DFT results

ωB97M-V/SMD//B3LYP-D4 predicts that the wet chemical oxidation of the Cd-Te bond in CdTe (cluster model Cd(OH)(H₂O)₂-TeH) by aqueous H₂O₂ (3 further explicit waters, etchant at 1 mol/L, an alternative to the lowest path found, multistep oxidation) (remark: this method missed its lab check; probably too high, as this functional overestimates saddles with a long O-O bond; the metal has fewer neighbors than in many solids, so may react far more easily than its film; the metal may hold too few waters; ωB97M-V's barriers on metals are below measured ones) has a Δ‡G at 25 °C (greatest increase from the reactants or any preceding local minimum) of 103.9 kJ mol⁻¹.
r2SCAN ΔSCF predicts that an In atom (neighbours O at 2.12, 2.17, 2.18, 2.22 and 2.38 Å; H at 1.95 Å; nearest metal In at 3.06 Å; 1.92 Å from the defect) at an O vacancy holding one H (charge +1; as H on metal; the missing O was bonded to 3 In; nearest metals In at 1.9 Å, In at 2.0 Å, In at 2.1 Å, In at 3.6 Å and In at 3.7 Å) in a-InZnO (In:Zn = 5:1) (remark: not checked against measurements; a learned potential made the glass; without the cell's charged background, about 0.2 eV higher per unit of positive charge) has an In 3d binding energy relative to the average for indium in the defect-free film of 0.40 eV.